Q: What does r2SCAN give for intermetallic ScIrGa₅ (space group P4/mmm)?
A: The electronic density of states at the Fermi level N(E_F) is 0.29 per eV per atom.

Q: What does r2SCAN give for intermetallic Sr₃Ag₃In (space group C2/m)?
A: The electronic density of states at the Fermi level N(E_F) is 0.60 per eV per atom.

Q: What does r2SCAN give for intermetallic CoZn₈ (space group I4/mmm)?
A: The electronic density of states at the Fermi level N(E_F) is 0.24 per eV per atom.

Q: What does r2SCAN give for intermetallic Cu₂Au₃Ga₂ (space group C2/m)?
A: The electronic density of states at the Fermi level N(E_F) is 0.28 per eV per atom.

Q: What does r2SCAN give for intermetallic Mg₄Ga₅Al₂ (space group P2/m)?
A: The electronic density of states at the Fermi level N(E_F) is 0.38 per eV per atom.

Q: What does r2SCAN give for TiV2C3 (space group C2/m)?
A: The electronic density of states at the Fermi level N(E_F) is 0.46 per eV per atom.

Q: What does r2SCAN give for neodymium palladium arsenide (NdPdAs) (space group P6₃/mmc)?
A: The electronic density of states at the Fermi level N(E_F) is 0.28 per eV per atom.

Task: estimate the r2SCAN result for titanium aluminum oxide (Ti₆Al₂O) (space group P3̄m1).
Answer: electronic density of states at the Fermi level N(E_F) 0.68 per eV per atom

Task: estimate the r2SCAN result for niobium vanadium gallium carbide (NbVGaC) (space group P3̄m1).
Answer: electronic density of states at the Fermi level N(E_F) 0.57 per eV per atom

Task: estimate the r2SCAN result for intermetallic TiRhGa (space group P6₃/mmc).
Answer: electronic density of states at the Fermi level N(E_F) 0.34 per eV per atom

Task: estimate the r2SCAN result for manganese gallium selenide (MnGaSe₃) (space group Pnma).
Answer: electronic density of states at the Fermi level N(E_F) 0.25 per eV per atom

Q: What does r2SCAN give for intermetallic Ta₃V₃Ir₂ (space group Pmm2)?
A: The electronic density of states at the Fermi level N(E_F) is 0.47 per eV per atom.